Calculated properties

RuPt (#164) by PBEsol → resistivity–mean free path product in the basal plane 4.243 10⁻¹⁶ Ω m², c-axis resistivity scaling figure of merit (ρ0λ) 7.754 10⁻¹⁶ Ω m²
ZnZr2Sn (#139), cell parameters taken from MgZr2Sn by PBEsol → resistivity–mean free path product in the basal plane 11.73 10⁻¹⁶ Ω m², c-axis resistivity scaling figure of merit (ρ0λ) 22.73 10⁻¹⁶ Ω m²
PtCu (#129) by PBEsol → resistivity–mean free path product in the basal plane 6.022 10⁻¹⁶ Ω m², c-axis resistivity scaling figure of merit (ρ0λ) 12.58 10⁻¹⁶ Ω m²
Ba2Zn (#140) by PBEsol → resistivity–mean free path product in the basal plane 21.35 10⁻¹⁶ Ω m², c-axis resistivity scaling figure of merit (ρ0λ) 17.81 10⁻¹⁶ Ω m², ν (Hill average) 0.306, aggregate compressional wave velocity VP 2.352 km s⁻¹, transverse acoustic velocity vT in polycrystalline form 1.244 km s⁻¹, Debye temperature (elastic) 120.9 K
PdCu (#187) by PBEsol → resistivity–mean free path product in the basal plane 6.792 10⁻¹⁶ Ω m², c-axis resistivity scaling figure of merit (ρ0λ) 11.47 10⁻¹⁶ Ω m²
PtGe (R-3m) by r2SCAN → resistivity–mean free path product in the basal plane 9.123 10⁻¹⁶ Ω m², c-axis resistivity scaling figure of merit (ρ0λ) 9.692 10⁻¹⁶ Ω m²
BaAgO2 (#123) by PBEsol → resistivity–mean free path product in the basal plane 15.71 10⁻¹⁶ Ω m², c-axis resistivity scaling figure of merit (ρ0λ) 2047 10⁻¹⁶ Ω m²
Mo3In (#123), cell parameters taken from Ta3In by r2SCAN → resistivity–mean free path product in the basal plane 13.87 10⁻¹⁶ Ω m², c-axis resistivity scaling figure of merit (ρ0λ) 23.02 10⁻¹⁶ Ω m²
SrCuSi (P-6m2) by PBEsol → resistivity–mean free path product in the basal plane 10.22 10⁻¹⁶ Ω m², c-axis resistivity scaling figure of merit (ρ0λ) 55.92 10⁻¹⁶ Ω m²
AuAg2In (#139) by r2SCAN → resistivity–mean free path product in the basal plane 9.324 10⁻¹⁶ Ω m², c-axis resistivity scaling figure of merit (ρ0λ) 12.55 10⁻¹⁶ Ω m²
PdCu3 (#139) by N12 → resistivity–mean free path product in the basal plane 9.345 10⁻¹⁶ Ω m², c-axis resistivity scaling figure of merit (ρ0λ) 7.894 10⁻¹⁶ Ω m²
Ag4RhNi (#97) by PBEsol → resistivity–mean free path product in the basal plane 14.02 10⁻¹⁶ Ω m², c-axis resistivity scaling figure of merit (ρ0λ) 7.488 10⁻¹⁶ Ω m²
AlRh (I41/amd) by SG4 → resistivity–mean free path product in the basal plane 7.656 10⁻¹⁶ Ω m², c-axis resistivity scaling figure of merit (ρ0λ) 7.963 10⁻¹⁶ Ω m²
Pt2CuB (#164), cell parameters taken from Pt2AgB by r2SCAN → resistivity–mean free path product in the basal plane 16.82 10⁻¹⁶ Ω m², c-axis resistivity scaling figure of merit (ρ0λ) 12.23 10⁻¹⁶ Ω m²
Mo (#166) by PBEsol → resistivity–mean free path product in the basal plane 4.529 10⁻¹⁶ Ω m², c-axis resistivity scaling figure of merit (ρ0λ) 6.623 10⁻¹⁶ Ω m²
MgSc2CAs (#123) by PBEsol → resistivity–mean free path product in the basal plane 19.32 10⁻¹⁶ Ω m², c-axis resistivity scaling figure of merit (ρ0λ) 16.32 10⁻¹⁶ Ω m², ν (Hill average) 0.202, aggregate compressional wave velocity VP 7.081 km s⁻¹, transverse acoustic velocity vT in polycrystalline form 4.325 km s⁻¹, Debye temperature (elastic) 558.5 K
Zr3MoRh2 (#123) by PBEsol → resistivity–mean free path product in the basal plane 10.66 10⁻¹⁶ Ω m², c-axis resistivity scaling figure of merit (ρ0λ) 15.48 10⁻¹⁶ Ω m², ν (Hill average) 0.367, aggregate compressional wave velocity VP 5.169 km s⁻¹, transverse acoustic velocity vT in polycrystalline form 2.372 km s⁻¹, Debye temperature (elastic) 306.7 K
LaPdZnGe2 (I-4m2) by PBEsol → resistivity–mean free path product in the basal plane 20.68 10⁻¹⁶ Ω m², c-axis resistivity scaling figure of merit (ρ0λ) 23.34 10⁻¹⁶ Ω m², ν (Hill average) 0.304, aggregate compressional wave velocity VP 4.563 km s⁻¹, transverse acoustic velocity vT in polycrystalline form 2.421 km s⁻¹, Debye temperature (elastic) 302.9 K
AuIn (#194) by PBEsol → resistivity–mean free path product in the basal plane 9.462 10⁻¹⁶ Ω m², c-axis resistivity scaling figure of merit (ρ0λ) 9.300 10⁻¹⁶ Ω m²
cubic ZrN, +3% (111) biaxial strain, out-of-plane dimension fixed by PBEsol → resistivity–mean free path product in the basal plane 6.915 10⁻¹⁶ Ω m², c-axis resistivity scaling figure of merit (ρ0λ) 6.947 10⁻¹⁶ Ω m², strain energy per atom 37.76 meV/atom, average in-plane normal stress (+ tensile, − compressive) 16.10 GPa
TiNbMoSi (#99), cell parameters taken from TiNbMoGa by PBEsol → resistivity–mean free path product in the basal plane 10.29 10⁻¹⁶ Ω m², c-axis resistivity scaling figure of merit (ρ0λ) 13.15 10⁻¹⁶ Ω m²
Mo2Al (I4/mmm) by r2SCAN → resistivity–mean free path product in the basal plane 10.30 10⁻¹⁶ Ω m², c-axis resistivity scaling figure of merit (ρ0λ) 7.704 10⁻¹⁶ Ω m²
Ca2MgAl3 (#166) by PBEsol → resistivity–mean free path product in the basal plane 10.24 10⁻¹⁶ Ω m², c-axis resistivity scaling figure of merit (ρ0λ) 14.37 10⁻¹⁶ Ω m², ν (Hill average) 0.204, aggregate compressional wave velocity VP 6.576 km s⁻¹, transverse acoustic velocity vT in polycrystalline form 4.008 km s⁻¹, Debye temperature (elastic) 468.4 K
Zr2SbS (R3m) by r2SCAN → resistivity–mean free path product in the basal plane 13.38 10⁻¹⁶ Ω m², c-axis resistivity scaling figure of merit (ρ0λ) 12.99 10⁻¹⁶ Ω m²
HfTa2 (#187), cell parameters taken from HfZr2 by PBEsol → resistivity–mean free path product in the basal plane 7.505 10⁻¹⁶ Ω m², c-axis resistivity scaling figure of merit (ρ0λ) 19.16 10⁻¹⁶ Ω m²
Ti2HfSb (#123), cell parameters taken from Ti2NbSb by r2SCAN → resistivity–mean free path product in the basal plane 13.64 10⁻¹⁶ Ω m², c-axis resistivity scaling figure of merit (ρ0λ) 11.63 10⁻¹⁶ Ω m²
MoSi2-type Ti2Zn (#139) by PBEsol → resistivity–mean free path product in the basal plane 9.446 10⁻¹⁶ Ω m², c-axis resistivity scaling figure of merit (ρ0λ) 10.61 10⁻¹⁶ Ω m²
VPdSi2 (#123) by PBEsol → resistivity–mean free path product in the basal plane 7.230 10⁻¹⁶ Ω m², c-axis resistivity scaling figure of merit (ρ0λ) 10.02 10⁻¹⁶ Ω m²
ordered Ta2Al0.5Ga0.5 (#97) by PBEsol → resistivity–mean free path product in the basal plane 17.10 10⁻¹⁶ Ω m², c-axis resistivity scaling figure of merit (ρ0λ) 9.814 10⁻¹⁶ Ω m², ν (Hill average) 0.247, aggregate compressional wave velocity VP 5.116 km s⁻¹, transverse acoustic velocity vT in polycrystalline form 2.967 km s⁻¹, Debye temperature (elastic) 383.9 K
ZrAs (#160) by r2SCAN → resistivity–mean free path product in the basal plane 46.48 10⁻¹⁶ Ω m², c-axis resistivity scaling figure of merit (ρ0λ) 87.72 10⁻¹⁶ Ω m², energy difference ΔE with respect to the P63/mmc phase 43.39 meV/atom
Ta (#229), +2.4% strain along the [111] axis, no transverse cell relaxation by PBEsol → resistivity–mean free path product in the basal plane 4.229 10⁻¹⁶ Ω m², c-axis resistivity scaling figure of merit (ρ0λ) 4.153 10⁻¹⁶ Ω m², strain energy per atom 9.128 meV/atom, uniaxial stress σ (positive in tension) 6.724 GPa
Ni2CuSi (#139) by r2SCAN → resistivity–mean free path product in the basal plane 9.618 10⁻¹⁶ Ω m², c-axis resistivity scaling figure of merit (ρ0λ) 5.554 10⁻¹⁶ Ω m²